With r2SCAN molecular dynamics, we obtain for the recoil ejection of O from the surface of α-cristobalite SiO2(101) with 4.9 F per nm² (kick along the outward normal to the O atom, which has 2 O-Si bonds to the surface and lies 1.42 Å below the highest atom, 1.63 nm² cell at 0 K, one trajectory after a recoil of 11.92 eV) a gain in potential energy (at 92.49 fs) of 9.55 eV and a gain in potential energy (at 128.42 fs) of 9.64 eV.
Calculations on polar orthorhombic (Pca21) Hf0.5Zr0.5O2 with Mg on 3.12% of the cation sites and compensating vacancies on 1.56% of the O sites ((001) film at 0% biaxial strain, one quasi-random Zr16Hf15MgO63 cell, uniform polarization reversal through the tetragonal structure) with DFT-r2SCAN (remark: not checked against measurements) yield a switching barrier of 50.3 meV per formula unit, an energy of the reversed state relative to the start, with the dopants left in place of 10.5 meV per formula unit and a spontaneous polarization (half the charge switched along c) of 48.0 μC/cm².
With r2SCAN on r2SCAN+rVV10 geometries, we obtain for a Mo atom (in ClMoO2; bonded to 2 O and Cl, and to O of the surface) of reacted MoO2Cl2 (split into ClMoO2 (on Ga and O) and Cl (on Zn)) on bare, unpassivated amorphous InGaZnO4 (coverage 0.86 per nm²) (remark: one small patch, and a learned potential made the glass; other products may be lower) a Bader charge of Mo (ground state) of 2.56 e.
With rev-vdW-DF2 on r2SCAN+rVV10 geometries, we obtain for one Ir atom on defect-free freestanding single-layer 1H-MoTe2 (remark: not checked against measurements; a trap on the path costs more to leave) a barrier to pass through the sheet from where it lands of 0.29 eV.
Calculations on an O atom (bonded to 2 In and 1 Ga; 3.27 Å from the defect) at interstitial H (charge -1; as a hydroxyl; nearest metals Zn at 2.4 Å, Zn at 2.6 Å, Ga at 2.7 Å, In at 2.8 Å and In at 2.8 Å) in amorphous phase of In-Ga-Zn-O with 4:2:3 cation stoichiometry with LAK on r2SCAN geometries (remark: such values missed their lab check; a learned potential made the glass; metals trap two of the electrons, and in HSE06 such forms are almost never as stable as charge +1) yield a quadrupole coupling C_Q of ¹⁷O of 4.65 MHz.
With HSE06 on r2SCAN geometries, we obtain for a Zn atom (bonded to 3 O; to 4 O without the defect; 2.79 Å from the defect) at an O vacancy (charge +2; the missing O was bonded to 2 In and 2 Zn; nearest metals In at 2.2 Å, In at 2.3 Å, Zn at 2.4 Å, Zn at 2.8 Å and Zn at 3.0 Å) in amorphous phase of In-Ga-Zn-O with 3:1:1 cation stoichiometry (remark: such values missed their lab check; a learned potential made the glass) a quadrupole coupling C_Q of ⁶⁷Zn of 50.3 MHz.
Calculations on cyclo[C(C(C)(CH3))CHCC(C)CHCH](ads) + O(ads) → cyclo[C(C(C)(CH2))CHCC(C)CHCH](ads) + OH(ads) on Ru(10-11) with harmonic transition-state theory on rev-vdW-DF2 (remark: this method missed its lab check on barriers) yield a log10 of the forward rate constant in s⁻¹ (200 °C, per site at unit coverages) of -3.3, a log10 of the forward rate constant in s⁻¹ (300 °C, per site at unit coverages) of -0.5, a log10 of the forward rate constant in s⁻¹ (400 °C, per site at unit coverages) of 1.4 and a log10 of the backward rate constant in s⁻¹ (300 °C, per site at unit coverages) of 4.7.
Calculations on an O atom (bonded to 1 In and 3 Zn; 3.30 Å from the defect) at an O vacancy (charge +2; the missing O was bonded to 1 In, 1 Ga and 1 Zn; nearest metals Zn at 2.4 Å, In at 2.9 Å, Ga at 3.2 Å, Ga at 3.3 Å and Ga at 3.4 Å) in amorphous In-Ga-Zn oxide (In:Ga:Zn = 1:3:2) with DFT-r2SCAN (remark: such values missed their lab check; a learned potential made the glass) yield a quadrupole coupling C_Q of ¹⁷O of -2.13 MHz and a field-gradient asymmetry η of 0.79.
Calculations on the reaction CN* → C* + N* on Si/Ti-terminated C54-TiSi2(131) (axes a < b < c) with harmonic transition-state theory on r2SCAN+rVV10//rev-vdW-DF2 (remark: the same calculation in rev-vdW-DF2 missed its lab check on barriers; the surface itself rearranges) yield a log10 of the backward rate constant in s⁻¹ (300 °C, per site at unit coverages) of -4.9.
With ωB97M-V/C-PCM//B3LYP-D4, we obtain for the aqueous cleavage of the Si-O bond of Si(CH2Cl)(OH)2-OSiH3 (a cluster model of a low-k film or a silane's monolayer) by HF2⁻ (3 further explicit waters, etchant at 1 mol/L, associative path) (remark: this method missed its lab check; the change with temperature is unreliable) a log10 of the Eyring rate per bond in s⁻¹ (80 °C, 1 mol/L of etchant) of 3.2.
Calculations on gaseous MoF5(SMe) (name: pentafluoro(methanethiolato)molybdenum) with binary-encounter-Bethe (BEB) theory on Hartree-Fock orbitals with an ωB97M-V threshold (remark: not checked against measurements; Hartree-Fock's electronic state may differ from DFT's) yield a total electron-impact ionization cross section at 100 eV of 13.2 Å², a total electron-impact ionization cross section at 200 eV of 11.7 Å², a total electron-impact ionization cross section at 500 eV of 7.59 Å² and a total electron-impact ionization cross section at 1000 eV of 4.79 Å².
With B3LYP-D4/C-PCM, we obtain for the first intermediate in the aqueous cleavage of the Si-F bond of SiF3-F by HO2⁻ (keeping its O-O bond) (3 further explicit waters, etchant at 1 mol/L, associative path; at this point: adduct) a Si-F distance (bond to the leaving group) of 1.682 Å, a Si-O distance (new bond) of 1.706 Å and an angle between the new bond and the bond to the leaving group of 85 degrees.
Calculations on gaseous Rh(acac)(C4H6) (name: (acetylacetonato)(butadiene)rhodium) with binary-encounter-Bethe (BEB) theory on Hartree-Fock orbitals with an ωB97M-V threshold (remark: not checked against measurements; Hartree-Fock's electronic state may differ from DFT's) yield a total electron-impact ionization cross section at 8 eV of 0.119 Å², a total electron-impact ionization cross section at 10 eV of 0.617 Å², a total electron-impact ionization cross section at 12 eV of 1.80 Å², a total electron-impact ionization cross section at 15 eV of 4.20 Å², a total electron-impact ionization cross section at 20 eV of 9.84 Å² and a total electron-impact ionization cross section at 30 eV of 18.8 Å².
With HISS, we obtain for silicon substituted for carbon near the interface of SiO2 with the (11-20) face of 4H-SiC (6.8 Å into the 4H-SiC from interface 2, at a site bonded to 4 Si) (remark: one site in one model; one charge is only metastable; the same calculation in HSE06 missed its lab check) a transition level above valence band of 4H-SiC (+2/+1) of -0.07 eV.
With DFT-PBEsol, we obtain for the band of the scissor of NH2 bonded to Al and Hf (one mode per cell) at the reacting site after the step N-H* + Hf(NEtMe)4 → N-Hf(NEtMe)3* + HNEtMe on AlN(10-10) with NH2 and H coadsorbed one per site on all first-layer Al and N atoms respectively (0.9 nm² cell) (remark: not checked against measurements; the product may have lower forms; rough, from few k-points) an infrared intensity (per cell, summed over both in-plane directions) of 20 km/mol.
Calculations on the band of the rock of CH3 bonded to N (the 3rd highest in wavenumber of 3 such; 2 modes per cell) at the reacting site after the step O-H* + SiMe2(NMe2)2 → O-SiMe2(NMe2)* + HNMe2 on hydroxylated alpha-Al2O3 (0001) carrying 15.3 × 10¹⁴ bridging OH/cm² (1.4 nm² cell) with DFT-PBEsol (remark: such values missed their lab check in r2SCAN+rVV10; the product may have lower forms) yield a harmonic wavenumber (intensity-weighted mean) of 1054 cm-1.
Calculations on the vacancy-chlorine pair (V(Zr)–Cl(O)) in monoclinic ZrO2 (in its lowest form at each charge) with DFT-r2SCAN (remark: not checked against measurements) yield a relaxation volume (charge -1, Fermi level at the valence band top) of 1.0 Å³, a relaxation volume (charge -1, Fermi level at the conduction band bottom) of 0.9 Å³, a slope of the formation energy with tensile biaxial strain in the (001) plane (charge -1, Fermi level at the valence band top) of -92 meV/% and a slope of the formation energy with tensile strain under uniaxial stress along [100] (charge -1, Fermi level at the valence band top) of -11 meV/%.
Calculations on HN(CH3)2 adsorbed at the Ni-terminated (100) face of δ-Ni2Si, with axes b < a < c with r2SCAN+rVV10//rev-vdW-DF2 (remark: the same calculation in rev-vdW-DF2 missed its lab check) yield an adsorption energy (negative if bound) of -1.70 eV and a formation energy (against CH4(g), NH3(g) and H2(g)) of 0.42 eV.
With RPBE//rev-vdW-DF2, we obtain for *CH3 → *CH2 + *H over Mo(111) an activation barrier from the adsorbed reactant of 0.77 eV.
Calculations on the hydrolysis of the Si-Si bond in Si(SiH3)2(OH)-SiH3 (a cluster model of silicon) in aqueous solution (no further explicit waters, etchant at 1 mol/L, direct path with no adduct) with ωB97M-V/C-PCM//B3LYP-D4 (remark: this method missed its lab check; a structure keeps a stray imaginary mode) yield a Gibbs energy of the reactant complex relative to the separated reactants (25 °C) of 7.2 kJ/mol.
Calculations on the reaction [C6H5N]H* + Hf(NMe2)4 → [C6H5N]Hf(NMe2)3* + HNMe2 (Hf(NMe2)4 = tetrakis(dimethylamido)hafnium) at a full inhibitor layer of aniline (bound by aniline → C6H6N* + ½ H2; 4.5 per nm²), less one molecule per cell, on pristine (100) surface of TiN (1.78 nm² cell, gas at 10 Pa) with transition-state theory on r2SCAN+rVV10 (remark: not checked against measurements; with estimated vibrations) yield a Arrhenius activation energy of desorption of the gaseous product (250 °C) of 0.68 eV, a log10 of the prefactor of desorption of the gaseous product in s⁻¹ (250 °C) of 18.9 and a log10 of the rate constant of desorption of the gaseous product in s⁻¹ (250 °C) of 12.3.
With DFT-HSE06, we obtain for amorphous In-Ga-Zn oxide (In:Ga:Zn = 1:1:4) (remark: a learned potential made the glass) a share of the lowest empty state on In of 13 %, a share of the lowest empty state on Ga of 6 %, a share of the lowest empty state on Zn of 33 % and a share of the lowest empty state on O of 47 %.
Calculations on the elementary step HCN* → CH* + N* at the Al/Sc-terminated (111) surface of Al3Sc with r2SCAN+rVV10//rev-vdW-DF2 (remark: the same calculation in rev-vdW-DF2 missed its lab check) yield an activation barrier from the adsorbed reactant of 0.62 eV and an energy of the transition state relative to the gas-phase reactant of -1.32 eV.
With rev-vdW-DF2 on r2SCAN+rVV10 geometries, we obtain for one sodium atom on an unsupported 1T-phase PtSe2 monolayer with one selenium vacancy on the upper side (remark: not checked against measurements) a barrier to pass through the sheet from where it lands (from above) of 2.83 eV and a barrier to pass through the sheet from where it lands (from below) of 2.45 eV.
Calculations on the reaction BuPO3H2 → O2P(OH)Bu* + H* (by O-H scission; BuPO3H2 = butylphosphonic acid) on bare (111) face of copper (1.48 nm² cell, gas at 10 Pa) with transition-state theory on rev-vdW-DF2//r2SCAN+rVV10 (remark: this method missed its lab check on sticking probabilities; assumes that the H is carried off) yield a log10 of the net rate per site in s⁻¹, ignoring competing reactions (150 °C) of 3.9, a log10 of the net rate per site in s⁻¹, ignoring competing reactions (250 °C) of 3.0, a log10 of the net rate per site in s⁻¹, ignoring competing reactions (350 °C) of 2.4 and a log10 of the net rate per site in s⁻¹, ignoring competing reactions (450 °C) of 1.9.
Calculations on an isolated neutral Ni–Bi atom pair (lowest electronic state found, head-on collision, by centre-of-mass energy) with scalar-relativistic PBE0 (remark: not checked against measurements; lacks spin-orbit coupling, which matters here) yield a distance of closest approach (at 1 eV) of 1.920 Å, a distance of closest approach (at 3 eV) of 1.821 Å, a distance of closest approach (at 10 eV) of 1.631 Å, a distance of closest approach (at 30 eV) of 1.407 Å, a distance of closest approach (at 100 eV) of 1.145 Å and a distance of closest approach (at 300 eV) of 0.908 Å.
With ωB97M-V/SMD//B3LYP-D4 with no outer waters, we obtain for the aqueous species Ru(NH2OH)3(H2O)3³⁺ (octahedral, doublet, ligand bound by 2 O on N and 1 amine N, protonated at O on N and amine N ×2; ligand, in any protonation state: hydroxylamine) a lowest Wiberg bond order from Ru to the ligand's O on N of 0.58, a highest Wiberg bond order from Ru to the ligand's O on N of 0.62, a Wiberg bond order from Ru to the ligand's amine N of 0.46, a lowest Wiberg bond order from Ru to water of 0.27 and a highest Wiberg bond order from Ru to water of 0.31.
Calculations on a surface Ir atom (bonded to 9 Ir, and to Cl and Hf of the adsorbate; 0.1 Å above the adsorbate-free surface's top heavy atom) beside intact adsorbed HfCl4 on adsorbate-free Ir (111) facet (coverage 0.98 per nm²) with PBEsol ΔSCF on r2SCAN+rVV10 geometries (remark: its lab check passed, but had no case like this) yield a core-level Ir 4f7/2 binding energy (from the Fermi level, calibrated to one measured line) of 60.53 eV and a core-level Ir 4f7/2 binding-energy shift (relative to the substrate's own line) of -0.28 eV.
With r2SCAN+rVV10, we obtain for Ti-substituted HfO2 with the tetragonal P42/nmc structure and an Ti cation fraction of 9.38% (stress-free, one quasi-random Hf29Ti3O64 cell) (remark: the tetragonal cell is distorted, and is tetragonal only on average) a mean Bader charge of Ti of 2.33 e, a mean Bader charge of Hf of 2.74 e and a mean Bader charge of O of -1.35 e.
With r2SCAN + T-matrix and Boltzmann transport, we obtain for gold on the gallium site (Au(Ga)) in GaAs (charge -2, no free-carrier scattering) (remark: this method missed its lab check on dopants that give free carriers; the defect's scattering is probably a little low) a threshold defect concentration (lowering the lattice thermal conductivity at 300 K by 10%) of 4e+18 cm⁻³ and a threshold defect concentration (lowering the lattice thermal conductivity at 300 K by 50%) of 1e+20 cm⁻³.
With HSE06 (relaxed in HSE06) + transition-state theory with r2SCAN prefactors, we obtain for vacant O site in amorphous Ga2O3 (mean over samples) (remark: a learned potential made the glass; not checked against measurements) a log10 of the defect's diffusivity in cm²/s (at 100 °C, Fermi level at the conduction band minimum, with trapping at charge 0) of -33.1, a log10 of the defect's diffusivity in cm²/s (at 200 °C, Fermi level at the conduction band minimum, with trapping at charge 0) of -26.3, a log10 of the defect's diffusivity in cm²/s (at 300 °C, Fermi level at the conduction band minimum, with trapping at charge 0) of -21.8 and a log10 of the defect's diffusivity in cm²/s (at 400 °C, Fermi level at the conduction band minimum, with trapping at charge 0) of -18.6.
Calculations on Ge on Si's site next to interstitial Si in diamond cubic Si (Fd-3m) (charge -1, spin 1/2, about Cs symmetry, nucleus: Si with 4 Si at 2.36 to 2.37 Å, 2.94 Å from the atom with the most spin, mean of 2 alike) with DFT-HSE06 (remark: probably depends on the cell's size; sensitive to the k-mesh) yield a net spin on the atom (in its Voronoi cell) of 0.030 electrons, a net s spin on the atom (in its PAW sphere) of 0.010 electrons, a net p spin on the atom (in its PAW sphere) of 0.006 electrons and a net d spin on the atom (in its PAW sphere) of 0.001 electrons.